Simulation summary

Formula  Space group  System  Method  Electronic DOS in a window of about ±0.2 eV centered on the Fermi energy [states/eV per atom]
GaNi2Ti2  No. 127  -  HSE06  0.378
Hf3BSe3(010) surface  No. 11  5.3 Å film  r2SCAN  0.499